Formula & System & Theory & Remark & Result \\
\hline
amorphous gallium zinc oxide with an atomic Ga:Zn ratio of 1:1 & H atom (neighbours Zn at 1.62 Å (which has 3 O), Zn at 1.70 Å (3 O); nearest O at 2.59 and 2.84 Å) at an O vacancy holding one H (charge 0; as H on metal; the missing O was bonded to 1 Ga and 2 Zn; nearest metals Zn at 1.6 Å, Ga at 1.9 Å, Zn at 1.9 Å, Ga at 3.3 Å and Ga at 3.4 Å) & LAK on r2SCAN geometries & a learned potential made the glass; this form is never the stable one in HSE06 & N$_{s}$↑ − N$_{s}$↓ in the atom's PAW sphere 0.041 electrons \\
amorphous In-Ga oxide (In:Ga = 1:5) & Ga atom (neighbours O at 1.95, 1.96, 1.99 and 2.02 Å; nearest metal Ga at 2.99 Å; 1.83 Å from the defect) with the most spin in its sphere at an O vacancy holding one H (charge 0; as H on metal; the missing O was bonded to 3 Ga; nearest metals Ga at 1.8 Å, Ga at 2.1 Å, Ga at 2.1 Å, In at 3.2 Å and Ga at 3.4 Å) & HSE06 on r2SCAN geometries & a learned potential made the glass; it may ionize in a larger cell; this form is never the stable one in HSE06 & N$_{s}$↑ − N$_{s}$↓ in the atom's PAW sphere 0.100 electrons; p-projected spin density integrated over the atomic PAW sphere 0.070 electrons; local d spin magnetization in the PAW sphere 0.015 electrons \\
amorphous In-Ga-Zn oxide (In:Ga:Zn = 2:3:1) & In atom (neighbours O at 2.09, 2.11, 2.16, 2.16 and 2.44 Å; nearest metal Ga at 3.24 Å; 2.3 Å from the defect) at an O vacancy with one H 3.4 Å away (charge 0; as H on metal; the missing O was bonded to 2 In and 2 Ga; the metals nearest to the vacant site are In at 2.2 Å, In at 2.3 Å, Zn at 2.4 Å, In at 2.7 Å and Ga at 3.2 Å) & LAK on r2SCAN geometries & a learned potential made the glass; this form is never the stable one in HSE06 & N$_{s}$↑ − N$_{s}$↓ in the atom's PAW sphere 0.047 electrons; p-projected spin density integrated over the atomic PAW sphere 0.019 electrons; local d spin magnetization in the PAW sphere 0.005 electrons \\
a-InGaZnO$_{4}$ model prepared by cooling at 270 K/ps & O atom (neighbours Ga at 1.82 Å (which has 4 O), In at 2.12 Å (4 O), In at 2.18 Å (6 O), In at 2.47 Å (5 O); 3.09 Å from the defect) at an O vacancy holding one H (charge 0; as H on metal; the missing O was bonded to 2 In, 1 Ga and 1 Zn; nearest metals In at 2.1 Å, Zn at 2.2 Å, In at 2.3 Å, Ga at 3.2 Å and Ga at 3.4 Å) & HSE06 on r2SCAN geometries & a learned potential made the glass; it may ionize in a larger cell; this form is never the stable one in HSE06 & N$_{s}$↑ − N$_{s}$↓ in the atom's PAW sphere 0.010 electrons; p-projected spin density integrated over the atomic PAW sphere 0.044 electrons \\
amorphous In-Ga-Zn-O (In:Ga:Zn = 1:1:4) & O atom (neighbours Zn at 1.88 Å (which has 4 O), In at 2.06 Å (3 O), In at 2.14 Å (5 O); 2.91 Å from the defect) at an O vacancy with one H 3.6 Å away (charge 0; as H on metal; the missing O was bonded to 2 In and 2 Zn; the metals nearest to the vacant site are In at 1.9 Å, In at 2.2 Å, Zn at 2.3 Å, Zn at 2.5 Å and In at 3.5 Å) & HSE06 on r2SCAN geometries & a learned potential made the glass; it may ionize in a larger cell; this form is never the stable one in HSE06 & N$_{s}$↑ − N$_{s}$↓ in the atom's PAW sphere 0.008 electrons; p-projected spin density integrated over the atomic PAW sphere 0.061 electrons \\
amorphous gallium zinc oxide with an atomic Ga:Zn ratio of 5:1 & Ga atom (neighbours O at 1.86, 1.90, 1.99, 2.11, 2.22 and 2.22 Å; nearest metal Ga at 2.89 Å; 5.14 Å from the defect) at an O vacancy holding one H (charge 0; as H on metal; the missing O was bonded to 3 Ga; nearest metals Ga at 2.0 Å, Ga at 2.0 Å, Ga at 2.1 Å, Ga at 3.2 Å and Ga at 3.4 Å) & LAK on r2SCAN geometries & a learned potential made the glass; it may ionize in a larger cell; this form is never the stable one in HSE06 & N$_{s}$↑ − N$_{s}$↓ in the atom's PAW sphere 0.009 electrons; p-projected spin density integrated over the atomic PAW sphere 0.005 electrons; local d spin magnetization in the PAW sphere 0.000 electrons \\
amorphous In-Ga-Zn-O (In:Ga:Zn = 1:3:6) & O atom (neighbours Ga at 1.82 Å (which has 3 O), Zn at 2.06 Å (5 O), In at 2.10 Å (5 O); 3.1 Å from the defect) at an O vacancy holding one H (charge 0; as H on metal; the missing O was bonded to 1 In, 2 Ga and 1 Zn; nearest metals Zn at 1.7 Å, Ga at 1.9 Å, Ga at 2.3 Å, In at 2.7 Å and Ga at 3.2 Å) & DFT-r2SCAN & a learned potential made the glass; it may ionize in a larger cell; this form is never the stable one in HSE06 & N$_{s}$↑ − N$_{s}$↓ in the atom's PAW sphere 0.008 electrons; p-projected spin density integrated over the atomic PAW sphere 0.045 electrons \\
amorphous Ga-Zn oxide (Ga:Zn = 1:5) & Zn atom (neighbours O at 1.96, 2.00, 2.12 and 2.20 Å; H at 1.88 Å; nearest metal Zn at 2.74 Å; 1.88 Å from the defect) at an O vacancy holding one H (charge 0; as H on metal; the missing O was bonded to 4 Zn; nearest metals Zn at 1.9 Å, Zn at 1.9 Å, Zn at 2.2 Å, Zn at 2.7 Å and Zn at 2.9 Å) & LAK on r2SCAN geometries & a learned potential made the glass; it may ionize in a larger cell; this form is never the stable one in HSE06 & N$_{s}$↑ − N$_{s}$↓ in the atom's PAW sphere 0.004 electrons; p-projected spin density integrated over the atomic PAW sphere 0.005 electrons; local d spin magnetization in the PAW sphere 0.003 electrons \\
amorphous In-Ga-Zn-O (In:Ga:Zn = 1:1:2) & H atom (neighbours Ga at 1.69 Å (which has 3 O), Zn at 1.85 Å (3 O), Zn at 1.92 Å (3 O); nearest O at 2.55 and 2.73 Å) at an O vacancy with one H 3.4 Å away (charge 0; as H on metal; the missing O was bonded to 1 Ga and 3 Zn; the metals nearest to the vacant site are Zn at 1.8 Å, Ga at 1.8 Å, Zn at 2.9 Å, Zn at 3.4 Å and Zn at 3.4 Å) & DFT-r2SCAN & a learned potential made the glass; this form is never the stable one in HSE06 & N$_{s}$↑ − N$_{s}$↓ in the atom's PAW sphere 0.001 electrons \\
amorphous In-Ga-Zn-O (In:Ga:Zn = 3:2:1) & O atom (neighbours Ga at 1.90 Å (which has 3 O), Ga at 1.90 Å (4 O), In at 2.18 Å (5 O), In at 2.53 Å (6 O); 3.23 Å from the defect) at an O vacancy with one H 3.4 Å away (charge 0; as H on metal; the missing O was bonded to 1 Ga and 3 Zn; the metals nearest to the vacant site are Zn at 1.7 Å, Ga at 1.8 Å, Zn at 2.0 Å, In at 3.2 Å and Ga at 3.5 Å) & DFT-r2SCAN & a learned potential made the glass; this form is never the stable one in HSE06 & N$_{s}$↑ − N$_{s}$↓ in the atom's PAW sphere 0.004 electrons; p-projected spin density integrated over the atomic PAW sphere 0.062 electrons \\
amorphous In-Ga-Zn-O (In:Ga:Zn = 1:2:1) & In atom (neighbours O at 2.13, 2.15, 2.16, 2.19, 2.20 and 2.26 Å; nearest metal Zn at 2.90 Å; 5.13 Å from the defect) at an O vacancy with one H 3.8 Å away (charge 0; as H on metal; the missing O was bonded to 1 In and 2 Ga; the metals nearest to the vacant site are In at 1.5 Å, Ga at 1.8 Å, Zn at 2.3 Å, Ga at 2.8 Å and Zn at 3.7 Å) & DFT-r2SCAN & a learned potential made the glass; this form is never the stable one in HSE06 & N$_{s}$↑ − N$_{s}$↓ in the atom's PAW sphere 0.001 electrons; p-projected spin density integrated over the atomic PAW sphere 0.001 electrons; local d spin magnetization in the PAW sphere 0.001 electrons \\
amorphous gallium zinc oxide with an atomic Ga:Zn ratio of 2:1 & H atom (neighbours Ga at 1.72 Å (which has 3 O), Ga at 1.74 Å (4 O); nearest O at 2.69 and 2.82 Å) at an O vacancy holding one H (charge 0; as H on metal; the missing O was bonded to 2 Ga and 1 Zn; nearest metals Ga at 1.8 Å, Ga at 1.9 Å, Zn at 3.3 Å, Ga at 3.3 Å and Ga at 3.3 Å) & DFT-r2SCAN & a learned potential made the glass; the structure isn't a minimum in HSE06; it may ionize in a larger cell; this form is never the stable one in HSE06 & N$_{s}$↑ − N$_{s}$↓ in the atom's PAW sphere 0.002 electrons \\
amorphous In-Ga-Zn oxide (In:Ga:Zn = 2:1:2) & Zn atom (neighbours O at 1.90 and 1.99 Å; H at 1.69 Å; nearest metal In at 2.77 Å; 1.69 Å from the defect) at an O vacancy holding one H (charge 0; as H on metal; the missing O was bonded to 2 In and 1 Zn; nearest metals Zn at 1.8 Å, In at 2.2 Å, In at 2.3 Å, Zn at 2.9 Å and Ga at 3.5 Å) & LAK on r2SCAN geometries & a learned potential made the glass; it may ionize in a larger cell; this form is never the stable one in HSE06 & N$_{s}$↑ − N$_{s}$↓ in the atom's PAW sphere 0.056 electrons; p-projected spin density integrated over the atomic PAW sphere 0.065 electrons; local d spin magnetization in the PAW sphere 0.004 electrons \\
amorphous In-Ga-Zn oxide (In:Ga:Zn = 3:1:1) & O atom (neighbours In at 2.15 Å (which has 6 O), In at 2.15 Å (5 O), In at 2.21 Å (6 O), In at 2.38 Å (4 O); 3.65 Å from the defect) at an O vacancy holding one H (charge 0; as H on metal; the missing O was bonded to 2 In and 2 Zn; nearest metals Zn at 1.9 Å, In at 2.3 Å, In at 2.3 Å, Zn at 2.5 Å and Zn at 3.1 Å) & LAK on r2SCAN geometries & a learned potential made the glass; it may ionize in a larger cell; this form is never the stable one in HSE06 & N$_{s}$↑ − N$_{s}$↓ in the atom's PAW sphere 0.005 electrons; p-projected spin density integrated over the atomic PAW sphere 0.029 electrons \\
amorphous In-Ga-Zn oxide (In:Ga:Zn = 5:1:6) & In atom (neighbours O at 2.10, 2.15, 2.16, 2.19 and 2.20 Å; nearest metal Zn at 2.99 Å; 2.3 Å from the defect) at an O vacancy with one H 3.5 Å away (charge 0; as H on metal; the missing O was bonded to 3 In; the metals nearest to the vacant site are In at 2.0 Å, In at 2.3 Å, In at 2.5 Å, In at 2.8 Å and Zn at 3.4 Å) & HSE06 on r2SCAN geometries & a learned potential made the glass; it may ionize in a larger cell; this form is never the stable one in HSE06 & N$_{s}$↑ − N$_{s}$↓ in the atom's PAW sphere 0.004 electrons; p-projected spin density integrated over the atomic PAW sphere 0.004 electrons; local d spin magnetization in the PAW sphere 0.004 electrons \\
amorphous In-Ga-Zn-O (In:Ga:Zn = 4:2:3) & Zn atom (neighbours O at 1.88, 1.90, 2.14 and 2.16 Å; nearest metal Ga at 2.85 Å; 5.14 Å from the defect) at an O vacancy holding one H (charge 0; as H on metal; the missing O was bonded to 3 In; nearest metals In at 2.1 Å, In at 2.2 Å, In at 2.3 Å, Ga at 3.0 Å and Zn at 3.4 Å) & LAK on r2SCAN geometries & a learned potential made the glass; it may ionize in a larger cell; this form is never the stable one in HSE06 & N$_{s}$↑ − N$_{s}$↓ in the atom's PAW sphere 0.002 electrons; p-projected spin density integrated over the atomic PAW sphere 0.002 electrons; local d spin magnetization in the PAW sphere 0.005 electrons \\